First-principles data

At the DFT (PBEsol) level, KLaHfSnO6 (P4mm) (+1.2% biaxial strain in the (001) plane) shows a lattice strain perpendicular to the (001) planes of -0.668 %.